Simulation summary

crystal & functional & remark & distance to the nearest Ru atom (at its lowest site) [Å] & height above the clean surface's outermost atom (at its lowest site) [Å] & Bader charge (at its lowest site) [e] & magnitude of its Hirshfeld spin moment (at its lowest site) [μB] \\
\hline
single molybdenum adatom on Ru(0001) whose surface layer is a quarter Al & DFT (PBEsol) & the added element's arrangement is assumed & 2.33 & 1.50 & 0.44 & 0.00 \\